| Compound | Space group | System | Method | Remark | Result |
|---|---|---|---|---|---|
| formation of the CF₃⁻ fragment ion from gas-phase Ta(CF₃)Cl₄⁻ by neutral loss of TaCl₄ | - | - | ωB97M-V//ωB97X-D3(BJ) | not checked against measurements | fragmentation energy at 0 K 3.19 eV |
| hydrogenated amorphous silicon carbonitride (SiCN:H) with 39% H (modelled as Si36N22C28H54) | - | reaction Si-C + HF → Si-F + H-C of one molecule with one Si-C bond, at one 1.91 Å bond picked as typical, with the attacked Si bonded to 1 N and 3 C, and the leaving C to 4 Si at angles of 99°, 102° and 108° to the bond, at the transition state | r²SCAN+rVV10 | the glass is a bond-switching model | imag. freq. (rest of host fixed) 510 1/cm; Si–C distance (attacked atom to leaving atom) 2.32 Å; distance between the attacked Si and the F of the molecule 2.11 Å; interatomic distance between the reacting molecule's F and the migrating H 1.25 Å; C···H distance (leaving atom to transferred atom) 1.28 Å |
| amorphous Si3N4 with 4.3 NH2 and 4.3 NH per nm² | - | reaction N-H* + TiBr4 → N-TiBr3* + HBr, 1.16 nm² cell, gas at 10 Pa | transition-state theory on r²SCAN+rVV10 | not checked against measurements; its edge-sharing tetrahedra may be unusually reactive; one patch of a glass that a learned potential made; the adsorbed by-product has given its proton to another atom; the slab has a lower form | Arrhenius activation energy for desorption of the gaseous product at 250 °C 0.57 eV; log10 of the pre-exponential factor for product desorption in s⁻¹ at 250 °C 16.2; log10(k_des/s⁻¹) of the gaseous product at 250 °C 10.7 |
| the aqueous cleavage of the Si-O bond of SiF3-OGe(OH)3 (a cluster model of SiGe's oxide) by water | - | 3 further explicit waters, in pure water, associative path | ωB97M-V/C-PCM//B3LYP-D4 | this method missed its lab check | G_rel of the 3rd intermediate (adduct, T = 25 °C, zero at isolated reactants) 20.6 kJ/mol; G_rel of the 4th TS (Si–O bond-breaking step, 25 °C, separated reactants as reference) 32.7 kJ/mol; free energy of the product complex with respect to the isolated reactants at 25 °C 27.5 kJ/mol |
| reaction Ru(dmbd)(CO)* → Ru(dmbd)* + CO* on Al-terminated RuAl(100) | - | dmbd: 2,3-dimethylbutadiene | rev-vdW-DF2 | - | Ru-C separation at the saddle point for the dissociating bond 2.70 Å; ν‡ (magnitude of the imaginary frequency, fixed slab) 89 1/cm; net atomic Bader charges summed over the adsorbate in the transition state -2.41 e; ZPE correction to the forward barrier -0.03 eV |
| amorphous indium gallium zinc oxide with an atomic ratio of In:Ga:Zn = 4:2:3 | - | In atom (neighbours O at 2.12, 2.13, 2.15 and 2.22 Å; H at 1.87 Å; nearest metal In at 3.10 Å; 1.87 Å from the defect) at an O vacancy holding one H (charge +1; as H on metal; the missing O was bonded to 2 In and 1 Zn; nearest metals In at 2.0 Å, Zn at 2.1 Å, In at 2.1 Å, Ga at 3.5 Å and In at 3.5 Å) | r2SCAN | such values missed their lab check, which had only other elements; a learned potential made the glass | quadrupole coupling constant C_Q of ¹¹⁵In 159 MHz; EFG asymmetry parameter η 0.66 |
| amorphous indium gallium zinc oxide with an atomic ratio of In:Ga:Zn = 1:3:2 | - | O atom (bonded to 2 Ga and 1 Zn; 2.79 Å from the defect) at an O vacancy holding two H (charge +2; as one H on metal and a hydroxyl; the missing O was bonded to 2 Ga and 1 Zn; nearest metals Ga at 1.9 Å, Ga at 2.0 Å, Zn at 2.9 Å, Ga at 3.3 Å and Ga at 3.3 Å) | LAK on r²SCAN geometries | such values missed their lab check; a learned potential made the glass | oxygen-17 quadrupolar coupling C_Q 4.66 MHz |
| hydroxylated h-La₂O₃(0001) with 10.0 OH nm⁻² | - | reaction aniline → NHPh* + H* (by N-H scission), supercell area of 1.20 nm² | optB88-vdW//r²SCAN+rVV10 | not checked against measurements; the product is barely a minimum; the slab has a lower form; the surface has many forms, and lower ones may exist | adsorbed-product state energy with respect to the isolated reactants -0.71 eV |
| clean p(2×2)-reconstructed Si(100) surface with asymmetric (buckled) dimers after uptake of 3.4 H atoms/nm² | - | reaction 1/2 H2(g) → H(surface), cell area 1.18 nm² | r²SCAN+rVV10 | this method missed its lab check on metals | mean reaction energy between zero coverage and this coverage -1.06 eV; mean energy of reaction for raising the coverage from 1.7 per nm² to this value -1.08 eV |
| monoclinic Ga₂O₃ | - | chlorine replacing oxygen (ClO), defect charge +1, O site with CN = 3, host d(O–Ga) = 1.84–1.94 Å | r2SCAN | such values missed their lab check, which had only other elements | initial-state Ga 2p core-level shift ΔEB with respect to the perfect crystal for the atom at 2.3 Å from the defect centre 1.11 eV; Ga 2p binding-energy shift from the defect-free crystal in the initial-state approximation (average of 2 atoms 2.4 Å from the defect center) 0.78 eV; Ga 2p binding-energy shift from the defect-free crystal in the initial-state approximation (average of 2 atoms 3.1 Å from the defect center) 0.34 eV |
| bimolecular gas-phase abstraction step CH₃ + MoF₅ → CH₃F + MoF₄ | - | - | ωB97X-D3(BJ) | - | 298 K reaction entropy at 1 bar 7.9 J/(mol K); ZPE contribution to the enthalpy of reaction 16.4 kJ/mol |
| gaseous CFCl2Br | - | name: bromodichlorofluoromethane | ωB97X-D3(BJ) | - | carbon–fluorine distance 1.342 Å; center-to-ligand C-Cl separation 1.755 Å; carbon–bromine distance 1.928 Å; Br-C-Cl bond angle 110 degrees; Br-C-F bond angle 108 degrees; Cl–C–Cl valence angle 111 degrees |
| a-Ta₂O₅ slab with 4.7 surface OH per nm² | - | reaction O-H* + HfCp(OMe)3 → O-Hf(OMe)3* + CpH (HfCp(OMe)3 = (cyclopentadienyl)trimethoxohafnium), supercell area of 1.27 nm² | ωB97M-V//r²SCAN+rVV10 | r2SCAN+rVV10 missed its lab check on barriers; includes a rearrangement of the surface; one patch of a glass that a learned potential made; the slab has a lower form | activation barrier from the adsorbed state 1.34 eV |
| gas-phase dissociative ionization e⁻ + Nb(NtBu)Cl2 → Nb(NtBu)Cl + Cl⁺ + 2 e⁻ | - | - | ωB97M-V//ωB97X-D3(BJ) | not checked against measurements | reaction threshold energy from thermochemistry at 0 K 17.95 eV |
| H₂O* → OH* + H* on O-precovered, Si-terminated tetragonal MoSi₂(112) (7.3 O/nm²) | - | A = 1.24 nm² | rev-vdW-DF2 | the layer has a lower arrangement that the search missed; the barrier may be too high, as the path starts above the reactants' lowest state; the surface itself rearranges; counts from the reactant's rearranged layer; the top may be too high, as its layer is in a higher form than the reactant's; may include a further rebuilding of the surface | O-H separation at the saddle point for the dissociating bond 1.34 Å; ν‡ (magnitude of the imaginary frequency, fixed slab) 1325 1/cm; net atomic Bader charges summed over the adsorbate in the transition state -0.47 e; ZPE correction to the forward barrier -0.18 eV |
| F⁻ + Ca channel in DEA to gaseous CaF | - | - | PBE0-D3(BJ)//ωB97X-D3(BJ) | not checked against measurements | reaction threshold energy from thermochemistry at 0 K 2.30 eV |
| bare Rh(111) | - | C atom (in C8H10O2Ru; bonded to 2 H, C and Ru; one of 2 alike) of the adsorbed product of the step Ru(dmbd)(CO)3 → Ru(dmbd)(CO)2* + CO* (dmbd = 2,3-dimethylbutadiene), coverage 1.01 per nm² | PBEsol ΔSCF on r²SCAN+rVV10 geometries | not checked against measurements; the product may have lower forms; a charge-transfer final state, so the main line may lie higher | core-level C 1s binding-energy shift (relative to C bonded to 2 H, C and Ru in gaseous Ru(dmbd)(CO)3, after adding the adsorbate-free surface's work function) -1.27 eV |
| amorphous indium gallium zinc oxide with an atomic ratio of In:Ga:Zn = 1:1:4 | - | In atom (bonded to 4 O; 3.43 Å from the defect) at an O vacancy (charge 0; the missing O was bonded to 4 Zn; nearest metals Zn at 1.7 Å, Zn at 1.8 Å, Zn at 2.0 Å, Zn at 2.1 Å and Zn at 2.8 Å) | LAK on r²SCAN geometries | such values missed their lab check, which had only other elements; a learned potential made the glass | quadrupole coupling constant C_Q of ¹¹⁵In -169 MHz |
| gas-phase dissociative ionization e⁻ + Sc(vinyl)Cl2 → ScCl2⁺ + C2H3 + 2 e⁻ | - | - | ωB97M-V//ωB97X-D3(BJ) | not checked against measurements | reaction threshold energy from thermochemistry at 0 K 10.68 eV |
| free-standing slab model of the anatase (I41/amd) TiO₂ (001) surface containing 6 cation layers | - | -2% in-plane biaxial strain, unpassivated | r²SCAN+rVV10 | not checked against measurements | in-plane stress along the 3.70 Å cell edge in the bulk crystal at the same strain (tensile positive) -5.87 GPa; in-plane stress σ orthogonal to the 3.70 Å cell vector (bulk reference at the same strain, + tensile, − compressive) -5.95 GPa; unsigned in-plane shear stress of the strain-matched bulk in the direction of the 3.70 Å cell edge 0.02 GPa; surface stress σs parallel to the 3.70 Å side of the cell (+ tensile, − compressive) -0.97 N/m; surface stress f⊥ (perpendicular to the 3.70 Å cell edge, positive for tension) 8.49 N/m; magnitude of the surface shear stress along the 3.70 Å cell edge 0.00 N/m |
| a-HfO₂ slab with 6.7 surface OH per nm² | - | reaction [C4H9O3P]H* + Hf(MeCp)2Me(OMe) → [C4H9O3P]Hf(MeCp)2(OMe)* + CH4 (Hf(MeCp)2Me(OMe) = methoxo(methyl)bis(methylcyclopentadienyl)hafnium) at a full inhibitor layer of butylphosphonic acid (bound by BuPO3H2 + OH* → PC4H10O3* + H2O; 3.3 per nm²), less one molecule per cell,, lateral cell area 1.19 nm², under 10 Pa of gas | transition-state theory on HSE06-D3(BJ)//r²SCAN+rVV10 | not checked against measurements; an unconfirmed saddle; one patch of a glass that a learned potential made; with estimated vibrations | log10 of the site-normalised net rate (s⁻¹) at 150 °C, parallel reactions not considered -1.8; log10 of the site-normalised net rate (s⁻¹) at 250 °C, parallel reactions not considered -1.2; log10 of the site-normalised net rate (s⁻¹) at 350 °C, parallel reactions not considered -1.2 |
| SrTiO₃ perovskite | - | (001) film clamped to the lattice of SrMoO3, space group Ima2, pseudocubic axes a ≤ b | r²SCAN+rVV10 | this method missed its lab check; the cell is polar, so this may be a frozen ferroelectric's response; r2SCAN+rVV10 missed a lab check of how strain shifts anatase's soft mode; omits the quantum motion that keeps real SrTiO3 non-polar | soft-mode frequency (E ∥ a) 45 1/cm; soft-mode wavenumber along b 45 1/cm; soft phonon frequency for polarization along c 139 1/cm; soft-mode share of the a-axis lattice permittivity 0.25; soft-mode fraction of the ionic dielectric tensor component ε_ion,bb 0.25; fractional soft-mode contribution to ε_ion along c 0.64 |
| the gas-phase dissociative ionization e⁻ + ZrBr4 → ZrBr3⁺ + Br + 2 e⁻ | - | - | CCSD(T)//ωB97X-D3(BJ) | not checked against measurements | reaction threshold energy from thermochemistry at 0 K 11.89 eV |
| methanol/Al(111) adsorption system with a clean substrate surface | - | molecularly adsorbed at 0.91 per nm² | rev-vdW-DF2 | the same calculation in r2SCAN+rVV10 missed its lab check | adsorption energy E_ads (negative = exothermic) -0.52 eV |
| TiN(111) slab capped by a complete O plane in place of the next N plane, with one O–H bond per three capping O atoms | - | surface O atom (bonded to 3 Ti; accepting an H bond from N; 0.1 Å below the adsorbate-free surface's top heavy atom) beside reacted BuNH2 (turned into C4H12N (with H from the slab, with no bond to the surface)), θ = 1.08 nm⁻² | r²SCAN+rVV10 | an idealized termination; other products may be lower | distance from O to its nearest bonded Ti neighbour 2.00 Å; longest O-Ti bond distance 2.04 Å; H-bond distance as acceptor, measured to the H on the donor N 1.52 Å |
| alpha-quartz O₂Si | - | hafnium–vacancy defect pair (HfSi–VO), charge -1, spin 1/2, about C1 symmetry, nucleus: O with 2 Si at 1.60 to 1.62 Å, 3.58 Å from the atom with the most spin | DD-PBE0 on HSE06 geometries | a lower, rearranged state exists | ¹⁷O isotropic hyperfine coupling constant -10.9 MHz; anisotropic ¹⁷O hyperfine coupling constant b (A∥ = a + 2b) -1.05 MHz; quadrupolar coupling constant χ of oxygen-17 -5.55 MHz; atomic spin population (Voronoi partitioning) 0.031 electrons |
| dissociative electron attachment to gas-phase CF₃CH₂OH forming CH₂OH⁻ and CF₃ | - | parent molecule: 2,2,2-trifluoroethanol | B2GP-PLYP-D3(BJ)//ωB97X-D3(BJ) | not checked against measurements | reaction threshold energy from thermochemistry at 0 K 4.28 eV |
| amorphous Si₄₂C₁₀O₆₄ cell representing H-free SiOC with 9 at.% C | - | one HF molecule, at rest in the lowest-energy site of one cell, centered 2.51 Å from the nearest atom of the pristine glass, shortest contact H–O 1.59 Å | r²SCAN+rVV10 | the glass is a bond-switching model; for the intact gas, which may also react with the glass | Bader charge q_mol of the molecule -0.04 e; intramolecular bond length 0.965 Å; Δr_max of the host atoms 0.07 Å; distortion energy of the glass matrix 0.10 eV |
| As₂Se₃ | C2/m | hafnium replacing arsenic (HfAs), 4i Wyckoff site, 6 Se neighbours, mean distance 2.68 Å | r²SCAN+rVV10 with HSE06 band edges | spin-orbit coupling matters here, and is left out; less sure for a partly filled d or f shell; this method missed its lab check | E(+/-) - E_VBM 0.80 eV; E_CBM - E(+/-) 0.26 eV |
| L12 Al₃Li | - | - | PBEsol | not checked against measurements | ρλ at constant λ 7.97 ×10⁻¹⁶ Ω m² |
| AlMe3 adsorbed on GaAs(100)-(2×2), ending in As-S pairs | - | coverage 0.78 per nm², reacted: split into AlC2H6 (on As and S) and CH3 (on As), 1 Al-C bond opened | RPBE-D3//r²SCAN+rVV10 | not checked against measurements; counts from the monomer, though the vapour can be largely dimers; other products may be lower | adsorption energy with surface reaction, referenced to the gas-phase molecule (exothermic negative) -1.39 eV |
| bare Cu(100) surface | - | ordered monolayer of the carboxylic acid C19H38O2 (R-COOH → RCOO* + ½ H2, R = octadecyl), 4.51 molecules/nm², 2 per cell | r²SCAN+rVV10 on rev-vdW-DF2 geometries | this kind of calculation missed its lab check; such changes were mostly too negative | ΔWF upon coating -0.81 eV |